Computed values

With r²SCAN, we obtain for a (101)-oriented surface of PtPd2Al in I4/mcm (6.7-Å-thick slab) a D(E) averaged from about 0.2 eV below to about 0.2 eV above E_F of 0.599 states/eV per atom.